DFT results

When Zn diffusion via vacancies in nickel monoaluminide in No. 221 (Ni-substitutional, in a pair with V_Ni, rich limits at Δμ_i = 0 or zero vacancy formation energy, whichever is reached first, without other compounds) is calculated with r²SCAN (remark: this method missed its lab check; an upper bound; diffusion in real samples may be far faster), the activation energy of diffusion with equilibrium vacancies, Ni-rich is 3.87 eV and the activation energy of diffusion with equilibrium vacancies, Al-rich is 2.81 eV.

We ran r²SCAN on Rh on Ga's site in wurtzite GaN in P63mc (charge +2) and found that its distance between Rh and its 3 nearest N neighbours is 1.93 Å, its Rh–N bond-stretching force constant (3 nearest N neighbours) is 10.7 eV/Å², its separation between rhodium and its 4th closest neighboring nitrogen atom is 1.96 Å and its bond-stretching force constant k between Rh and its 4th closest N atom is 9.6 eV/Å².

We ran RPBE//rev-vdW-DF2 on the reaction Ni(iPr-amd)2(g) + 3/2 SiH3Cl(g) → NiSi(s) + 2 CH3CH(CH3)NC(CH3)NC(CH3)CH3(g) + 1/2 SiHCl3(g) + 3 H2(g) (iPr-amd: N,N'-diisopropylacetamidinate) (remark: this method missed its lab check, putting depositions too far uphill) and found that its ΔE_el for the reaction is -0.90 eV, its free energy of reaction, ΔG_r, at 200 °C and a partial pressure of 1 bar for each gas is -3.37 eV, its free energy of reaction, ΔG_r, at 300 °C and a partial pressure of 1 bar for each gas is -3.81 eV and its free energy of reaction, ΔG_r, at 400 °C and a partial pressure of 1 bar for each gas is -4.25 eV.

We ran HSE06-D3(BJ)//r2SCAN+rVV10 on MoCl5 adsorbed on a full inhibitor layer of aniline (bound by aniline + OH* → C6H6N* + H2O; 4.2 per nm²) on a-HfO2 with a surface OH coverage of 6.7 per nm² (1.19 nm² of surface per supercell) (remark: not checked against measurements; one patch of a glass that a learned potential made; the adsorbed precursor is ionized, so this holds only at about one per cell) and found that its energy change on adsorption of the intact molecule (negative if bound) is -1.00 eV.

When the point defect Mn(In) in indium(III) phosphide (defect charge -1, spin moment 5 μ_B, phonon-electron scattering not included) is calculated with PBEsol (partly with r2SCAN force constants) + T-matrix and Boltzmann transport (remark: the same calculation in r2SCAN missed its lab check on dopants that give free carriers; the defect's scattering is probably a little low; leaves out scattering by the defect's spin or reorientation; the change in the bonds probably reaches beyond the atoms calculated), the defect concentration for a 10% reduction in lattice thermal conductivity at 300 K is 9.6e+18 cm^-3 and the defect concentration for a 50% reduction in lattice thermal conductivity at 300 K is 1.5e+20 cm^-3.

When Cl-passivated Si(111) (one Cl per top Si atom) in which 7.8 Cl/nm² have been swapped for F (periodic surface cell, 1.15 nm² in area) is calculated with rev-vdW-DF2//r2SCAN+rVV10 (remark: r2SCAN+rVV10 missed its lab check on level shifts), the change in the vacuum level from the unmodified surface, with potentials aligned deep in the slab is 0.80 eV.

We ran r2SCAN ΔSCF on r2SCAN+rVV10 geometries on an N atom (bonded to 2 H and C, and to Si of the surface) of intact adsorbed MeNH2 on bare CoSi2(111), ending in a Si-Co-Si trilayer (coverage 0.91 per nm²) (remark: not checked against measurements) and found that its core-level N 1s binding-energy shift (relative to N bonded to 2 H and C in gaseous MeNH2, after adding the adsorbate-free surface's work function) is 1.13 eV, its initial-state part of the N 1s shift (relative to N bonded to 2 H and C in gaseous MeNH2, after adding the adsorbate-free surface's work function) is 4.27 eV and its final-state (screening) part of the N 1s shift (relative to N bonded to 2 H and C in gaseous MeNH2, after adding the adsorbate-free surface's work function) is -3.14 eV.

We ran PBEsol on PdBi2 in I4/mmm (r2SCAN structure) (remark: without dispersion, so weakly bound layers or chains may lie too far apart; the lattice has imaginary phonons at 295 K in one or more functionals) and found that its product of bulk resistivity and electron mean free path for current along a, with constant mean free path is 11.7 ×10⁻¹⁶ Ω m², its product of bulk resistivity and electron mean free path for current along c, with constant mean free path is 14.0 ×10⁻¹⁶ Ω m² and its resistivity scaling figure of merit ρλ (constant-λ approximation, from orientation-averaged σ) is 12.4 ×10⁻¹⁶ Ω m².